{"formula": "sodium silver antimonide (Na2AgSb)", "sg": "#63", "xc": "GW (G0W0@r2SCAN)", "calculated electronic band gap [eV]": 1.0}
{"formula": "orthorhombic VIr", "xc": "DFT (LDA)", "N(E) within ~0.2 eV of EF [states/eV per atom]": 0.659, "average band velocity magnitude at EF [10⁵ m/s]": 2.921}